Calculated properties

zinc-blende CdS, point defect Auᵢ, with the pure elements as reservoirs | HSE06 (remark: a lower state may be missing; not checked against measurements) | ΔHf (EF = E_VBM + Eg/2): 1.09 eV | most stable charge state with the Fermi level at midgap: 1 e | charge-state +1 formation energy (EF at the VB maximum): 0.04 eV
amorphous indium gallium oxide with an atomic In:Ga ratio of 1:2, O atom (bonded to 3 In and 1 Ga; 2.75 Å from the defect) at an O vacancy holding two H (charge +2; as one H on metal and a hydroxyl; the missing O was bonded to 2 Ga; nearest metals Ga at 1.8 Å, Ga at 2.0 Å, Ga at 2.7 Å, In at 3.3 Å and In at 3.5 Å) | LAK on r2SCAN geometries (remark: such values missed their lab check; a learned potential made the glass) | ¹⁷O quadrupole coupling constant (C_Q): 3.30 MHz
Rh (Fm-3m, #225), cleavage fracture on (311) planes, cut between atomic planes 1.15 Å apart | r²SCAN (remark: r2SCAN probably overstates the clean faces' magnetism) | unrelaxed E_sep (opening δ = 1.05 Å): 2.878 J m-2 | unrelaxed E_sep (opening δ = 1.4 Å): 3.725 J m-2 | unrelaxed E_sep (opening δ = 1.9 Å): 4.555 J m-2 | unrelaxed E_sep (opening δ = 2.6 Å): 5.168 J m-2 | unrelaxed E_sep (opening δ = 3.6 Å): 5.475 J m-2 | unrelaxed W_sep at large separation: 5.570 J m-2
SiHMe3 adsorbed on hydroxylated wurtzite ZnO(0001), with 5.6 bridging OH per nm², coverage 0.92 per nm², intact | r2SCAN+rVV10 (remark: the slab has an unscreened polarization field; at best metastable, as a reacted form is lower in r2SCAN+rVV10) | total Bader charge summed over the adsorbate atoms, net of nuclear charge: -0.01 e | adsorption-induced change in vacuum level, ΔE_vac: -0.11 eV
reactant complex of the gas-phase insertion MoCp2Cl2 + SiCl2 → Mo(SiCl3)Cp2Cl, singlet | PW6B95-D3(BJ)//ωB97X-D3(BJ) (remark: not checked against measurements) | ΔH(298 K) relative to separated reactants: -91.2 kJ mol⁻¹
amorphous Ga-Zn oxide (Ga:Zn = 1:2), O atom (bonded to 1 Ga and 2 Zn; 1.56 Å from the defect) at interstitial H (charge +1; as a hydroxyl; nearest metals Zn at 2.3 Å, Zn at 2.5 Å, Ga at 2.6 Å, Zn at 2.8 Å and Zn at 2.9 Å) | HSE06 on r2SCAN geometries (remark: such values missed their lab check; a learned potential made the glass) | ¹⁷O quadrupole coupling constant (C_Q): 3.44 MHz
alpha-cristobalite SiO₂ (101) surface carrying 4.9 × 10¹⁴ single silanols/cm², band of the O-C stretch of CH2 bonded to C and O (mixed with the bend of OH bonded to Si; the higher in wavenumber of 2 such; one mode per cell) at the reacting site after the step O-HfCl3* + glycol → O-HfCl2(OCH2CH2OH)* + HCl (earlier: HfCl4 binds at O-H and loses Cl as HCl), 1.6 nm² cell | r2SCAN+rVV10 (remark: not checked against measurements; the product may have lower forms) | out-of-plane IR intensity per cell: 6.0 km/mol
clean molybdenum (110) surface, ordered monolayer of the amine C6H7N (R-NH2 → RNH2*, R = phenyl), 3.58 molecules per nm², 1 per cell | r2SCAN+rVV10 on rev-vdW-DF2 geometries (remark: not checked against measurements; a ring has leant over, and binds through its carbons) | average reaction energy per adsorbate (uncoated surface and gas as reference, negative = favourable): -1.65 eV
GaN(0001) carrying 0.75 F per outermost Ga atom, with 3.8 N/nm² each replaced by 3 F, 1.05 nm² cell | HSE06//r2SCAN+rVV10 (remark: a rebuilt layer, which a real surface needn't reach; the polar slab has an unscreened field) | VBM of the upper half of the slab vs. vacuum: -8.99 eV | local LUMO energy in the slab's upper half (vacuum level as zero): -4.84 eV
amorphous In-Ga oxide (In:Ga = 1:5), In atom (bonded to 6 O; 3.52 Å from the defect) at interstitial H (charge -1; as H on metal; nearest metals Ga at 1.5 Å, Ga at 2.2 Å, Ga at 2.6 Å, Ga at 3.2 Å and Ga at 3.3 Å) | r²SCAN (remark: such values missed their lab check, which had only other elements; a learned potential made the glass; usually not the lowest form at this charge) | ¹¹⁵In nuclear quadrupole coupling constant (C_Q): 195 MHz | electric field gradient asymmetry parameter: 0.48
subsurface interstitial H under the Ru(10-11) surface, the most weakly bound atom of an adsorbed layer of 10.6 H atoms/nm² (7 per cell), with the others left on the surface, most stable site 2.15 to 4.3 Å deep | rev-vdW-DF2 (remark: this method missed its lab check on pure metals) | energy relative to the H adatom: 0.93 eV
C₂H₂(ad) → 2 CH(ad) on Si-terminated Mo₃Si(110), precovered with 17.7 Si per nm², 1.35 nm² cell | rev-vdW-DF2 (remark: this method missed its lab check on clean surfaces' barriers; the surface itself rearranges; the search may have missed a lower arrangement of the layer; the barrier may be too low, as DFT didn't follow the whole path) | reaction barrier measured from the adsorbed reactant: 1.46 eV | saddle-point energy with respect to the gaseous reactant: -0.92 eV | difference in gas-referenced transition-state energy between the covered and clean surfaces (covered − clean): 0.42 eV
Ga and La co-doped wurtzite AlN (12.5% and 12.5% of cation sites, respectively), stress-free, one quasi-random Al36Ga6La6N48 cell, uniform polarization reversal through the layered hexagonal structure | LDA (remark: not checked against measurements) | ferroelectric switching energy barrier: 271.2 meV per formula unit | ΔE between final and initial polarization states, E_final − E_initial, with dopants kept on their original sites: 3.3 meV per formula unit | Ps along c (ΔP/2): 126.6 μC cm⁻²
the gas-phase dissociation Mo(allyl)(CO)2 → Mo(allyl)(CO) + CO | CCSD(T)//ωB97X-D3(BJ) (remark: not checked against measurements; some of this molecule's thresholds have a large triples correction; a ground state's spin is unsure) | D_0: 1.70 eV
ferroelectric Pca2_1 ZrO₂(111) film sandwiched between Ru(0001) electrodes under short-circuit conditions, 6 cation planes thick, hcp Ru strained to fit the film, abrupt single-domain model, polarization counted from cubic fluorite, polarized from bottom to top, with one O vacancy just under cation plane 3 from the bottom (by its place in the cubic fluorite), on a site that is threefold in the bulk, one per 46 Å², neutral cell | r2SCAN+rVV10 (remark: not checked against measurements) | Bader electron transfer from the defect to the bottom electrode atoms: 0.43 | net electrons gained by the top electrode's host atoms from the defect (QTAIM): 0.21
H* on Co/Si-terminated CoSi(100) with 6.8 CH₃* per nm², 1.17 nm² cell | optB88-vdW//rev-vdW-DF2 (remark: the same calculation in rev-vdW-DF2 missed its lab check on clean surfaces) | formation energy E_f with respect to gaseous H₂: -0.21 eV | change in adsorption energy relative to the clean surface (positive = weaker binding): -0.01 eV
added oxygen atom in amorphous TaB₂, mean over cells, at the most stable site | r²SCAN (remark: a most stable site has a host atom moved to another place, and a lower one may have been missed; a learned potential made the glass) | shortest O–host distance: 1.47 Å | coordination of O: 4
amorphous gallium zinc oxide with an atomic Ga:Zn ratio of 5:1, O atom (neighbours Ga at 1.82 Å (which has 4 O), Ga at 1.86 Å (3 O), Zn at 1.95 Å (3 O); 2.93 Å from the defect) at an O vacancy (charge 0; the missing O was bonded to 3 Ga; nearest metals Ga at 1.4 Å, Ga at 1.6 Å, Ga at 2.6 Å, Ga at 3.3 Å and Ga at 3.3 Å) | r2SCAN with half a core hole (remark: such values missed their lab check; a learned potential made the glass; includes a lasting rearrangement of the glass) | E_onset(with defect) − E_onset(without defect) for the same atom's O K-edge absorption: -0.32 eV | O K-edge NEXAFS centroid shift referenced to the same atom without the defect: 0.18 eV
Ti₂N (P4₂/mnm, #136), helium trapped by the nitrogen vacancy, He next to 4 Ti, including the vacancy's formation, He taken from He gas, removed N referred to the pure element | PBEsol on rescaled r2SCAN geometries (remark: not checked against measurements) | E_sol (no ZPE): 7.22 eV | energy of dissolution (r2SCAN ZPVE included): 7.30 eV
HfN (Fm-3m, #225), magnesium diffusion by exchange with a vacancy, on Hf's site, paired with a vacancy of Hf | RPBE on r2SCAN geometries (remark: not checked against measurements) | solute–vacancy binding enthalpy at 0 K (positive when the pair is bound): 0.02 eV
SiMe2(NMe2)2 adsorbed on bare InP(110), coverage 0.68 per nm², intact | HSE06-D3//r2SCAN+rVV10 (remark: the same calculation in r2SCAN+rVV10 missed its lab check) | energy of adsorption, negative when adsorption is favorable: -1.35 eV
Cl on O's site in amorphous In-Ga oxide (In:Ga = 3:1), at an O site originally bonded to In at 2.15 Å, In at 2.16 Å, In at 2.17 Å, In at 2.21 Å | DD-PBE0 (remark: a learned potential made the glass; not checked against measurements; one site in one model; includes a lasting rearrangement of the glass) | Fermi level, counted upwards from the conduction band minimum, at which the ion takes two electrons and parts into a neutral O vacancy and a distant ion (charge +1): 0.78 eV
non-crystalline In–Ga–Zn oxide with [In]:[Ga]:[Zn] = 3:2:1, O atom (bonded to 3 In and 1 Zn at 1.89 to 2.41 Å), defect-free, quenched sample 8 | r2SCAN with semicore states (remark: such values missed their lab check; a learned potential made the glass) | ¹⁷O quadrupole coupling constant (C_Q): 2.43 MHz
acid attack by aqueous H₃O⁺ on the silicon nitride model cluster Si(NH₂)₃-NH₂ with hydrolysis of its Si–N bond, no further explicit waters, etchant at 1 mol/L, associative path | ωB97M-V/C-PCM//B3LYP-D4 (remark: this method missed its lab check; with so few waters the barrier may be far off; ωB97M-V's Si-N barriers are far below those from measured etch rates) | Gibbs free energy of activation ΔG‡ at 25 °C for the greatest climb from the reactants or any previously reached minimum: 57.4 kJ mol⁻¹ | lg(k/s⁻¹) per bond from Eyring theory at 25 °C and c(etchant) = 1 mol/L: 2.7
clean rutile TiO₂ (110) surface, ordered monolayer of the thiol C11H25NS (R-SH → RS* + H*, R = 11-aminoundecyl, H* on a surface anion), 3.49 molecules per nm², 2 per cell | rev-vdW-DF2 (remark: sensitive to the slab's thickness; protons moved, so the layer isn't quite the equation's product) | gauche defect count of the molecular tails: 0 per cell | mean count of surface attachment bonds: 1 per molecule | mean bond length between adsorbate S and surface Ti: 2.58 Å
amorphous GeS2, one CO molecule | transition-state theory on rev-vdW-DF2 on r2SCAN+rVV10 geometries (remark: not checked against measurements; a learned potential made the glass; uncertain by an order of magnitude or more; a real film may be far more permeable; in some cells the barrier is only a lower bound for its path, or one of the path's saddles is unconfirmed, so the barrier may be too low) | common logarithm of the infinite-dilution permeability in mol m⁻¹ s⁻¹ Pa⁻¹ at T = 25 °C (median of 5 supercells): -23.6 | common logarithm of the infinite-dilution permeability in mol m⁻¹ s⁻¹ Pa⁻¹ at T = 200 °C (median of 5 supercells): -20.4 | common logarithm of the infinite-dilution permeability in mol m⁻¹ s⁻¹ Pa⁻¹ at T = 400 °C (median of 5 supercells): -18.7
gaseous InMe(NHtBu), name: (tert-butylamido)(methyl)indium | binary-encounter-Bethe (BEB) theory on G0W0 levels//ωB97X-D3(BJ) (remark: not checked against measurements) | total electron ionization cross section at 8 eV: 0.148 Å² | total electron ionization cross section at 10 eV: 0.836 Å² | total electron ionization cross section at 12 eV: 1.73 Å² | total electron ionization cross section at 15 eV: 4.12 Å² | total electron ionization cross section at 20 eV: 9.13 Å² | total electron ionization cross section at 30 eV: 16.1 Å²
ScF₃ (100) facet at its site of sixfold coordination, reaction Sc(Me2amd)3* → Sc vacancy + Sc(Me2amd)3(g) (Me2amd = N,N'-dimethylacetamidinate) at a top Sc atom (originally bonded to 6 F), 1.62 nm² cell | ωB97M-V//r2SCAN+rVV10 (remark: not checked against measurements; a state may be metastable; includes a rearrangement of the surface; the vacancy's form may be peculiar to r2SCAN+rVV10) | energy to desorb the etch product: 3.55 eV
amorphous gallium zinc oxide with an atomic Ga:Zn ratio of 1:1, Zn atom (bonded to 4 O at 1.86 to 2.12 Å), defect-free, quenched sample 4 | LAK on r2SCAN geometries (remark: such values missed their lab check; a learned potential made the glass) | ⁶⁷Zn C_Q: -27.8 MHz
Mo3Al (Pm-3n), Li on Mo's site, rich limits set by the pure elements or spontaneous vacancies, ignoring other compounds | PBEsol on r2SCAN geometries (remark: not checked against measurements) | solution energy of Li under Mo-rich conditions, relative to bulk Li: 1.84 eV | solution energy of Li under Al-rich conditions, relative to bulk Li: 1.52 eV
BN (F-43m), Hf migration by the interstitial mechanism, path: the lowest for long-range travel, charge +2 | HSE06 (remark: not checked against measurements) | lowest principal value of the elastic dipole difference, saddle point minus orientation-averaged ground state (positive = expansive): -16.3 eV | middle principal value of the elastic dipole difference between the transition state and the orientational average of the ground state, positive for expansion: -5.5 eV | maximum eigenvalue of the elastic dipole difference P_saddle − ⟨Pgs⟩, with ⟨ ⟩ the average over orientations (positive = expansive): 12.6 eV
4H-SiC (P6₃mc, #186), point defect Ruᵢ, 4H polytype, charge +1, spin 1/2, about Cs symmetry, nucleus: Si with 4 C at 1.78 to 2.02 Å and 1 Ru at 2.14 Å, 2.14 Å from the atom with the most spin | DD-PBE0 on HSE06 geometries (remark: the isotropic part lacks core polarization) | Fermi-contact hyperfine coupling a for silicon-29: -4.14 MHz | axial spin-dipolar term b of the ²⁹Si A-tensor (A∥ = a_iso + 2b): -6.76 MHz